According to r²SCAN, Co2AuCu2In (P3m1) (at 8 GPa) has a net magnetization of 0.5 μB per atom.
According to LDA, MnCoPdAu$_{6}$ (Cm, no. 8) has a net magnetization of 0.7 μB per atom.
According to GGA-PBEsol, Fe13Ge3 (Pm-3m) has a net magnetization of 1.5 μB per atom.
According to GGA-PBEsol, MnFePtNi9 (P4mm) (-3.6% biaxial strain in the (001) plane, other dimensions held) has a net magnetization of 0.9 μB per atom.
According to LDA, MnCo2Al2Ga2 (P4mm) has a net magnetization of 0.2 μB per atom.
According to r²SCAN, Sr3Ru2O7 (I4/mmm) (-1.6% biaxial strain in the (001) plane) has a net magnetization of 0.3 μB per atom.
At the SCAN+rVV10 level, TiMnPt$_{2}$ (P4/mmm, no. 123) (remark: doubtful) shows a net magnetization of 0.7 μB per atom.
According to r²SCAN+rVV10, ZnMn$_{2}$TiO$_{6}$ (R3, no. 146) ((0001)-plane biaxial strain: +1.5%) has a net magnetization of 0.2 μB per atom.